HSE06 gives a zirconium atom occupying an aluminum lattice site (Zr_Al) in CuAu-ordered Ga₀.₅Al₀.₅As in #115 (ordered phase of the alloy) (remark: this method missed its lab check) a maximum stable charge state of 1 e and a q_min (lowest stable charge state) of 0.00 e.
DD-RSH-CAM gives a magnesium atom occupying a boron lattice site (Mg_B) in c-BN (remark: this method missed its lab check) a maximum stable charge state of 1 e and a q_min (lowest stable charge state) of -1 e.
HSE06 gives an interstitial arsenic atom (Asᵢ) in zinc blende BP in #216 (remark: a lower state may be missing; this method missed its lab check) a maximum stable charge state of 1 e and a q_min (lowest stable charge state) of -1 e.
DD-RSH-CAM gives Ni on Hf's site in monoclinic HfO2 in P21/c (remark: this method missed its lab check) a maximum stable charge state of 2 e and a q_min (lowest stable charge state) of -2 e.
HSE06 predicts that interstitial Cu in hexagonal La2O3 in P-3m1 (remark: a further charge may be stable; a lower state may be missing; this method missed its lab check) has a maximum stable charge state of 3 e and a q_min (lowest stable charge state) of -1 e.
r2SCAN with HSE06 band edges gives Gd on Hf's site in HfZrO4 in Cmmm (remark: a further charge may be stable; this method missed its lab check) a maximum stable charge state of 0.00 e and a q_min (lowest stable charge state) of -1 e.
HSE06 predicts that an interstitial magnesium atom (Mgᵢ) in sinoite (Si₂ON₂) (remark: a lower state may be missing; the carriers may be the host's own; a further charge may be stable; this method missed its lab check) has a maximum stable charge state of 2 e and a q_min (lowest stable charge state) of 0.00 e.
HSE06 predicts that interstitial Mg in 2H-MoTe2 in P63/mmc (remark: a further charge may be stable; a lower state may be missing; this method missed its lab check) has a maximum stable charge state of 2 e and a q_min (lowest stable charge state) of 0.00 e.
DD-RSH-CAM gives a sodium atom occupying a zirconium lattice site (Na_Zr) in monoclinic ZrO₂ in #14 (remark: a further charge may be stable) a maximum stable charge state of 1 e and a q_min (lowest stable charge state) of -3 e.
r2SCAN+rVV10 with HSE06 band edges predicts that Ba on W's site in 2H-WS2 in P63/mmc (remark: a charge may not be stable; a further charge may be stable) has a maximum stable charge state of 1 e.
r2SCAN with HSE06 band edges gives a zirconium atom occupying a barium lattice site (Zr_Ba) in tetragonal perovskite BaTiO₃ (remark: the perfect host is probably unstable at 0 K; a further charge may be stable) a maximum stable charge state of 2 e and a q_min (lowest stable charge state) of 0.00 e.
DD-RSH-CAM gives interstitial Ar in anatase TiO2 in I41/amd (remark: the carriers may be the host's own; a lower state may be missing; the guest may have taken a host atom's site; this method missed its lab check) a maximum stable charge state of 2 e.
HSE06 gives a nitrogen atom occupying an oxygen lattice site (N_O) in YAG (Y₃Al₅O₁₂) in #230 (remark: a further charge may be stable; the carriers may be the host's own; a charge may not be stable; not checked against measurements) a maximum stable charge state of 5 e.
HSE06 predicts that an interstitial copper atom (Cuᵢ) in ferroelectric LiNbO₃ in #161 (remark: a lower state may be missing; a charge may not be stable; the carriers may be the host's own; a further charge may be stable; this method missed its lab check) has a maximum stable charge state of 5 e.
DD-RSH-CAM predicts that a phosphorus atom occupying a sulfur lattice site (P_S) in 2H-MoS₂ in #194 (remark: this method missed its lab check) has a maximum stable charge state of 0.00 e and a q_min (lowest stable charge state) of -1 e.
DD-RSH-CAM gives a silver atom occupying an indium lattice site (Ag_In) in InP a maximum stable charge state of 0.00 e and a q_min (lowest stable charge state) of -2 e.
r2SCAN with HSE06 band edges gives an aluminum atom occupying a carbon lattice site (Al_C) in orthorhombic Si₂CN₄ in #41 (remark: a further charge may be stable; this method missed its lab check) a maximum stable charge state of 3 e and a q_min (lowest stable charge state) of -1 e.
HSE06 gives an interstitial sodium atom (Naᵢ) in rhombohedral ZnInGaO₄ in #160 (remark: a lower state may be missing; this method missed its lab check) a maximum stable charge state of 1 e and a q_min (lowest stable charge state) of 0.00 e.
r2SCAN with HSE06 band edges predicts that Mg on Ge's site in GeSi3 in P-4m2 (an ordered alloy) (remark: this method missed its lab check) has a maximum stable charge state of 0.00 e.
HSE06 gives interstitial Li in diamond-cubic Ge in Fd-3m (remark: a lower state may be missing; this method missed its lab check) a maximum stable charge state of 1 e and a q_min (lowest stable charge state) of 0.00 e.
HSE06 gives an interstitial carbon atom (Cᵢ) in hafnon (HfSiO₄) (remark: a lower state may be missing; this method missed its lab check) a maximum stable charge state of 4 e and a q_min (lowest stable charge state) of -2 e.
DD-RSH-CAM predicts that an aluminum atom occupying a tungsten lattice site (Al_W) in 2H-WSe₂ (remark: this method missed its lab check) has a maximum stable charge state of 0.00 e and a q_min (lowest stable charge state) of -2 e.
r2SCAN with HSE06 band edges gives an interstitial aluminum atom (Alᵢ) in B-Ta₂O₅ (remark: a lower state may be missing; a further charge may be stable) a maximum stable charge state of 3 e and a q_min (lowest stable charge state) of 1 e.
DD-RSH-CAM gives an interstitial lithium atom (Liᵢ) in ZnSe (remark: a lower state may be missing; this method missed its lab check) a maximum stable charge state of 1 e and a q_min (lowest stable charge state) of 0.00 e.